DFT results

crystal; system; functional; remark; result
fluorinated monoclinic HfO2(001) with 7.6 × 10¹⁴ bridging F atoms/cm²; "surface F atom (bonded to 2 Hf; 0.6 Å below the surface's top heavy atom; one of 4 alike)"; r²SCAN ΔSCF on r²SCAN+rVV10 geometries; "its lab check passed, but had no case like this; one of several forms of this termination; the surface is metastable, as it has a lower form"; fluorine 1s ionisation energy referred to the vacuum level and calibrated against one measured line 691.46 eV
amorphous In-Ga mixed oxide with a molar In-to-Ga ratio of 1:2; O atom (bonded to 1 In and 2 Ga at 1.83 to 2.28 Å), sample 2, generated by quenching, no defect introduced; r²SCAN with semicore states; "such values missed their lab check; a learned potential made the glass"; ¹⁷O QCC (C_Q) -5.30 MHz
product complex for the gas-phase ligand-exchange reaction InF3 + SiH2Cl2 → InClF2 + SiH2ClF; calculated as a singlet; PW6B95-D3(BJ)//ωB97X-D3(BJ); not checked against measurements; H − H(separated reactants) at 298 K -170.4 kJ mol⁻¹
bare Co(0001); reaction Ru(C6H6)(chd) → Ru(chd)* + C6H6* (Ru(C6H6)(chd) = (benzene)(1,3-cyclohexadiene)ruthenium), 0.84 nm² cell, gas at 10 Pa; transition-state theory on optB88-vdW//r²SCAN+rVV10; "r2SCAN+rVV10 missed its lab check on sticking probabilities; a higher saddle may lie on the way; crowded by its periodic images; the saddle may be that of another motion"; decadic logarithm of the reverse reaction rate constant, k in s⁻¹, at 250 °C 3.0
amorphous oxide with a metal composition of In:Ga:Zn = 1:1:2; "O atom (neighbours Zn at 1.93 Å (which has 4 O), In at 2.09 Å (6 O), In at 2.22 Å (6 O); 3.24 Å from the defect) at an O vacancy (charge +1; the missing O was bonded to 1 In and 2 Zn; nearest metals Zn at 1.9 Å, In at 2.0 Å, Zn at 2.4 Å, Zn at 2.8 Å and In at 3.4 Å)"; LAK on r²SCAN geometries; "a learned potential made the glass; this form is never the stable one in HSE06"; "local s spin magnetization inside the PAW sphere 0.005 electrons; p-projected spin density integrated over the atomic PAW sphere 0.060 electrons"
the Σ3 (111)[1-10] symmetric tilt grain boundary in bcc Nb; -; PBEsol; "the same calculation in r2SCAN missed its lab check; a lower structure of the clean boundary exists"; specific grain boundary energy 1.437 J/m2
gaseous WCp(CO)⁻; singlet, anion of: carbonyl(cyclopentadienyl)tungsten; PBE0-D3(BJ)//ωB97X-D3(BJ); "a ground state's spin is unsure; the ion may have a lower form"; "triplet energy relative to the singlet (without ZPE) -0.01 eV; electronic energy difference E(quintet) − E(singlet) 0.08 eV"
Cl in place of one Si atom 4.2 Å below the Si-terminated TaSi2(10-12) surface; -; r²SCAN+rVV10 on rescaled rev-vdW-DF2 geometries; the same calculation in rev-vdW-DF2 missed its lab check on pure metals; E_sub (Cl from HCl(g) − ½H2(g), Si to Si(s)) 3.48 eV
corundum (Al2O3); Pd atom occupying an Al lattice site, Δμi = 0 for all elements, relative to the elemental phases; rev-vdW-DF2 with HSE06 band edges; not checked against measurements; "formation energy (EF = Eg/2) 8.48 eV; preferred defect charge q with the electron chemical potential at mid-gap 0.00 e"
amorphous InGaZnO4 (cooled at 3 K/ps); "O atom (bonded to 1 In and 2 Ga; 2.97 Å from the defect) at an O vacancy holding two H (charge +2; as one H on metal and a hydroxyl; the missing O was bonded to 2 In, 1 Ga and 1 Zn; nearest metals Ga at 1.9 Å, Zn at 2.1 Å, In at 2.3 Å, In at 2.5 Å and Zn at 3.3 Å)"; r²SCAN; "not checked against measurements; a learned potential made the glass; without the cell's charged background, about 0.2 eV higher per unit of positive charge; with the core hole its sign may differ"; "initial-state chemical shift of the O 1s binding energy from its mean in the defect-free film 0.08 eV; defect-induced initial-state shift in the O 1s binding energy of the same atom 0.24 eV"
gas-phase ligand exchange Ni(CH2CHCH2)Cp + SiH3N(CH3)2 → Ni(N(CH3)2)Cp + SiH3CH2CHCH2; -; transition-state theory with Eckart tunneling on r²SCAN-D4//ωB97X-D3(BJ); "not checked against measurements; needs a change of spin, so may be far slower"; "log10 of the triplet-channel high-pressure limiting rate coefficient in cm³ molecule⁻¹ s⁻¹ at 100 °C -35.5; log10 of the triplet-channel high-pressure limiting rate coefficient in cm³ molecule⁻¹ s⁻¹ at 200 °C -31.3; log10 of the triplet-channel high-pressure limiting rate coefficient in cm³ molecule⁻¹ s⁻¹ at 300 °C -28.5; log10 of the triplet-channel high-pressure limiting rate coefficient in cm³ molecule⁻¹ s⁻¹ at 400 °C -26.5"
Rh(PF3)2(ads) → Rh(PF3)(ads) + PF3(ads) on Rh(211); -; RPBE//rev-vdW-DF2; the saddle is mainly another motion than the bond's breaking; Ea from the adsorbed reactant 0.11 eV
bcc Mo Σ9 (114)[1-10] symmetrical tilt grain boundary containing P; solute coverage 1.19 atoms/nm²; r²SCAN; this method missed its lab check; segregation energy at the most stable site, relative to the most stable site in bulk Mo (negative = bound) -2.12 eV
gaseous ReS3; name: rhenium trisulfide; CCSD(T)//ωB97X-D3(BJ); not checked against measurements; "first vertical ionization energy 9.40 eV; adiabatic ionization energy 9.00 eV; vertical electron affinity EA_v 3.21 eV; adiabatic electron affinity (EA_a) 3.43 eV; E(neutral) − E(anion) at the anion's equilibrium geometry 3.45 eV"
gaseous PHF; name: fluorohydridophosphorus; binary-encounter-Bethe (BEB) theory on Hartree-Fock orbitals with an ωB97M-V threshold; not checked against measurements; "total electron-impact ionization cross section Q_ion(10 eV) 0.0599 Å²; total electron-impact ionization cross section Q_ion(12 eV) 0.275 Å²; total electron-impact ionization cross section Q_ion(15 eV) 0.825 Å²; total electron-impact ionization cross section Q_ion(20 eV) 1.65 Å²; total electron-impact ionization cross section Q_ion(30 eV) 3.05 Å²; total electron-impact ionization cross section Q_ion(50 eV) 4.22 Å²"
amorphous SiO2 capped with amorphous Hf0.5Zr0.5O2; "O atom (bonded to 3 Zr at 2.03 to 2.12 Å; 5.6 Å into the amorphous Hf0.5Zr0.5O2 from the interface) in a stack"; HSE06; one small model of the interface; ground-state IAO charge of O -0.76 e